MgZn$_5$Se$_6$ (P3m1), in the unit cell of MgZn$_5$S$_6$; DFT (PBEsol); average electron effective mass 0.13 mₑ
C15H10O2 (P-1); r2SCAN meta-GGA (remark: doubtful); average electron effective mass 3.43 mₑ
SrCaSnPbTe$_4$ (P2/m); WC; average electron effective mass 0.18 mₑ
Cs$_4$Au$_2$PAs (Amm2); r2SCAN meta-GGA; average electron effective mass 0.42 mₑ
NOBrF$_4$ (I4cm), under 1 GPa; r2SCAN+D3(BJ); average electron effective mass 2.29 mₑ
InGa$_3$Al$_2$N$_6$ (C222); r2SCAN+D3(BJ)-ATM; average electron effective mass 0.21 mₑ
ordered Sc$_{0.25}$Al$_{0.75}$N (R3m), -2.25% isotropic strain within the (11$\bar{2}$0) plane; DFT (PBEsol); average electron effective mass 0.86 mₑ
Cs$_2$CdSbH (P2$_1$/m); r2SCAN meta-GGA; average electron effective mass 0.37 mₑ
C$_{10}$H$_8$BrNO$_2$S (P$\bar{1}$); DFT-LDA; average electron effective mass 1.84 mₑ
Hf$_2$Ni$_2$AlAs (I$\bar{4}$2d); DFT (PBEsol) (remark: doubtful); average electron effective mass 0.47 mₑ
C$_6$H$_{12}$N$_2$PdS$_4$ (P$\bar{1}$), (100) biaxial strain, ε$_∥$ = -3%, ε$_⊥$ = 0; rVV10 (remark: doubtful); average electron effective mass 6.30 mₑ
Ba$_5$SrTi$_4$O$_{14}$ (Amm2), under 4.5 GPa; r2SCAN meta-GGA; average electron effective mass 0.66 mₑ
MgLu$_2$O$_4$ (Cmce); mBEEF; average electron effective mass 0.38 mₑ
Cs$_2$GeCl$_3$Br (I4mm); EV93; average electron effective mass 0.30 mₑ
C$_3$H$_{12}$AlN (R3m), in the unit cell of C$_3$H$_{12}$GaN; HSE06+D3(BJ); average electron effective mass 1.60 mₑ
CsCl-type magnesia; LMBJ; average electron effective mass 0.37 mₑ
C8H8BrNS2 (P2_1); HSE06+D3(BJ); average electron effective mass 2.26 mₑ
C$_4$H$_{11}$NO$_2$ (P2$_1$/c), under 4.5 GPa; HSE06+D3(BJ) (remark: doubtful); average electron effective mass 1.25 mₑ
C$_4$H$_8$N$_{10}$O$_8$ (P$\bar{1}$), +0.8% isotropic strain within the (010) plane; HSE06+D3(BJ) (remark: doubtful); average electron effective mass 4.05 mₑ
CuZnHgBSe$_4$ (I$\bar{4}$), +1% strain applied along the [100] axis; HSE06 hybrid DFT; average electron effective mass 0.13 mₑ
C$_{34}$H$_{16}$ (P2$_1$/c), -1.5% isotropic strain within the (001) plane; r2SCAN+rVV10; average electron effective mass 1.16 mₑ
Ca$_2$GeS$_3$ (C2/c); SOGGA; average electron effective mass 0.60 mₑ
Cs2PbTe2 (Ibam); PBEsol+D3(BJ) (remark: doubtful); average electron effective mass 1.04 mₑ
Rb$_2$Ge$_2$Se$_5$ (P2$_1$/c); HSE06 hybrid DFT; average electron effective mass 0.40 mₑ